First-principles data

We ran GGA-PBEsol on the band of the Si-H stretch of SiH bonded to three Si (2 modes per cell) at the reacting site before the step N-H* + MoO2Cl2 → N-MoO2Cl* + HCl on Si(100)-(2×1) with coadsorbed NH₂ and H (one pair per dimer, all NH₂ along one edge of the dimer row) (1.2 nm² surface cell) and found that its intensity-weighted mean harmonic frequency is 2064 1/cm.

When the band of the symmetric Si-O stretch of OH bonded to Si (mixed with the bend of OH bonded to Si; motion of the slab's own bonds; one mode per cell) on silylated amorphous SiO₂ at coverages of 2.1 nm⁻² for OSi(CH3)3 and 2.1 nm⁻² for OH (1.5 nm² surface cell) is calculated with rev-vdW-DF2 (remark: such values missed their lab check in r2SCAN+rVV10; one small patch, and a learned potential made the glass), the harmonic frequency is 932 1/cm.